First-principles data

* Sn$_2$Ge$_5$ [P-1, no. 2]: optB86b-vdW N(E) within ~0.4 eV of E$_F$ 0.086 states/eV per atom